Task: estimate the optB88-vdW result for Fe2PdCo3Ni3 (space group P31m) (remark: doubtful: it includes the strain energy of another functional's geometry).
Answer: energy of mixing from FeCoNi and PdCoNi in the P3m1 structure -2.818 meV/atom